[PBE+U] LiMnVO5 [Pmn21]: formation energy from the elements = -2.0 eV atom⁻¹
[LDA] MoCrC2Se2 [P2/m] (remark: doubtful: it includes the strain energy of another functional's geometry): formation energy from the elements = 0.6 eV atom⁻¹
[PBE+U] Ca3MgCrO6 [C2/c]: formation energy from the elements = -3.0 eV atom⁻¹
[MACE-MPA-0 (machine-learned potential)] SnSiO4 [P63mc]: formation energy from the elements = -2.1 eV atom⁻¹
[PBE] V3Ga2N [P4132] (remark: doubtful: it includes the strain energy of another functional's geometry): formation energy from the elements = -0.6 eV atom⁻¹
[optB88-vdW] post-perovskite magnesium metagermanate [Cmcm]: formation energy from the elements = -2.2 eV atom⁻¹ [expt.: MgGeO3 (phase not stated): formation enthalpy -1208.3 kJ/mol, or -2.5046 eV/atom (298 K)]
[LDA] Sr3Si2Sb4 [C2/c] (remark: doubtful: it includes the strain energy of another functional's geometry): formation energy from the elements = -0.6 eV atom⁻¹
[SevenNet-l3i5 (machine-learned potential)] BaAl2ZrO6 [R32]: formation energy from the elements = -2.8 eV atom⁻¹
[PET-OMat-S (machine-learned potential)] La2InAl2Sb [Imm2]: formation energy from the elements = -0.5 eV atom⁻¹
[PBEsol] CaBGeC [P4/nmm]: formation energy from the elements = 0.2 eV atom⁻¹
[MACE-MPA-0 (machine-learned potential)] InGa2Al3P6 [P31m]: formation energy from the elements = -0.5 eV atom⁻¹
[PBEsol] TiTaSi4 [Amm2]: formation energy from the elements = -0.5 eV atom⁻¹
[LDA] LaBiAl2O6 [P4/nbm] (remark: doubtful: it includes the strain energy of another functional's geometry): formation energy from the elements = -3.0 eV atom⁻¹
[SevenNet-l3i5 (machine-learned potential)] NaTi3Se6 [P-3m1] (remark: doubtful: it includes the strain energy of another functional's geometry): formation energy from the elements = -1.1 eV atom⁻¹
[PBE+D3(BJ)] W2Re2Se7Te [Pm]: formation energy from the elements = -0.3 eV atom⁻¹
[PET-OMat-S (machine-learned potential)] GaBP2 [R3m]: formation energy from the elements = -0.2 eV atom⁻¹